crystal, space group, system, observed, method, remark, result
CsKY2Cd2N4, I-42m, ε_biax = +0.8% in the (001) plane, -, r²SCAN+rVV10, -, hole mass (harmonic mean over directions) 2.005 m_e
TaMoTe4, P-3m1, -, -, rev-vdW-DF2, -, formation energy -0.27 eV per atom
Li2Ag3F6, C2/m, constrained to the Li2Cu3F6 lattice, -, PBEsol, "doubtful: the average over energy may be far from the value at the Fermi level itself, and can even change the other way", density of states within about 0.4 eV of the Fermi level 0.459 states/eV per atom
PbSi2Ge3, P3m1, -, -, LAK, -, density of states within about 0.2 eV of the Fermi level 0.097 states/eV per atom
MnRhIn2, Fm-3m, at 3 GPa, -, r2SCAN, -, density of states within about 0.2 eV of the Fermi level 0.341 states/eV per atom; mean Fermi velocity 6.957 10⁵ m/s; spin polarisation near the Fermi level -6.66 %; largest spin moment on one atom 3.973 μB
CsCrCl3, C2/m, -, "CsCrCl3 (phase not stated): ordered moment = 3.2 μB (for Cr, neutron diffraction)", PBE, not the ground state, largest spin moment on one atom 3.333 μB
YNbO4, I-4m2, -, -, PBE, doubtful, electron effective mass 0.46 electron masses
PbAl2SnO6, Fm-3m, constrained to the PbV2SnO6 lattice, -, LDA, -, density of states within about 0.2 eV of the Fermi level 0.680 states/eV per atom
MgZnIn4O8, F-43m, -, -, r2SCAN, -, electron effective mass 0.23 electron masses
Ba3Ti2O7, Fmm2, -, -, PBEsol, -, calculated band gap 2.13 eV
AuFeTe2, P-3m1, -, -, r2SCAN, -, density of states within about 0.4 eV of the Fermi level 0.680 states/eV per atom; largest spin moment on one atom 1.972 μB
Ag2AuSn, P3m1, "under biaxial strain of +1.5% in the (0001) plane, other dimensions fixed", -, r²SCAN+D3(BJ), -, mean Fermi velocity 11.01 10⁵ m/s
WVSi2, Pmm2, "under biaxial strain of +3.6% in the (010) plane, other dimensions fixed", -, r²SCAN+rVV10, -, calculated band gap 0.00 eV
cubic LaAlO3, -, -3% [110] uniaxial strain, -, WC, -, electron effective mass 0.53 electron masses
CSi7, Amm2, ε_biax = +2.4% in the (100) plane, -, GFN1-xTB (tight binding), -, volume 19.7 Å³ per atom
AlIn5N6, Cm, -, -, GFN1-xTB (tight binding), -, volume 16.5 Å³ per atom